Q: What does DFT-r2SCAN give for AgMg₃ in P6₃/mmc?
A: The magnetic moment is 0.00 Bohr magnetons per atom.